r2SCAN + T-matrix and Boltzmann transport gives Nb at the Si position in zinc-blende carborundum (charge state +1, free-carrier scattering neglected, defect concentration 1 × 10²⁰ cm⁻³) (remark: this method missed its lab check on dopants that give free carriers; the defect's scattering is probably a little low; may not be converged in the phonon mesh) a decrease in the lattice contribution to the thermal conductivity at 300 K of 58 % and an additional thermal resistivity at 300 K of 2.7 m K/kW.